NH2 adsorbed on Ru(0001) precovered with 1.3 PhEt per nm², 1.59 nm² cell, PhEt: ethylbenzene by rev-vdW-DF2 (remark: this method missed its lab check on clean surfaces; the clean surface's cell may differ in width) → adsorption energy difference from the bare surface (positive if weaker) 0.18 eV
BH3 adsorbed on Rh(111) precovered with 1.9 acac per nm², 1.57 nm² cell, acac: acetylacetonate by RPBE//rev-vdW-DF2 (remark: the same calculation in rev-vdW-DF2 missed its lab check on clean surfaces; the clean surface's cell may differ in width) → adsorption energy difference from the bare surface (positive if weaker) 0.21 eV
MoF₆ adsorbed on Mo(110) already carrying 10.7 H adatoms per square nanometre, 1.12 nm² of surface per periodic cell by rev-vdW-DF2 (remark: this method missed its lab check on clean surfaces; a bond is so stretched that an adsorbate may be little more than its pieces; an adsorbed state may be short-lived; a ligand has nearly left the adsorbed molecule; it binds differently on the clean surface) → adsorption energy difference from the bare surface (positive if weaker) 0.43 eV
NH₂/Ir(111) (methylcyclopentadienyl precoverage 1.9 nm⁻²), 1.61 nm² of surface per periodic cell by RPBE//rev-vdW-DF2 (remark: the same calculation in rev-vdW-DF2 missed its lab check on clean surfaces; the clean surface's cell may differ in width) → adsorption energy difference from the bare surface (positive if weaker) 0.36 eV
SiH2Cl adsorbed on Si-terminated tetragonal MoSi2(112) precovered with 4.0 N(CH3)2 per nm², 1.24 nm² of surface per periodic cell by optB88-vdW//rev-vdW-DF2 (remark: the same calculation in rev-vdW-DF2 missed its lab check on clean surfaces; an adsorbed state may be short-lived) → adsorption energy difference from the bare surface (positive if weaker) 0.41 eV
C₂H₄/NiAl(110) adsorption system (Al/Ni-terminated, 6.4 Al(CH₃)/nm² preadsorbed), 0.94 nm² of surface per periodic cell by r2SCAN+rVV10//rev-vdW-DF2 (remark: the same calculation in rev-vdW-DF2 missed its lab check on clean surfaces; it binds differently on the clean surface) → adsorption energy difference from the bare surface (positive if weaker) 0.49 eV
AlH3(N(CH3)3) adsorbed on Al-terminated θ-CuAl2(001) precovered with 1.1 dmap per nm², 1.83 nm² cell, dmap: 1-dimethylamino-2-propoxide by rev-vdW-DF2 (remark: this method missed its lab check on clean surfaces; the surface itself rearranges; the clean surface's cell may differ in width) → adsorption energy difference from the bare surface (positive if weaker) 0.14 eV
atomic Cl adsorbed on Si-terminated NiSi2(111) precovered with 3.3 (EtCp) per nm², 1.54 nm² of surface per periodic cell by optB88-vdW//rev-vdW-DF2 (remark: the same calculation in rev-vdW-DF2 missed its lab check on clean surfaces; the layer rearranges into a lower form than its reference; the search may have missed a lower arrangement of the layer; the clean surface's cell may differ in width) → adsorption energy difference from the bare surface (positive if weaker) 0.34 eV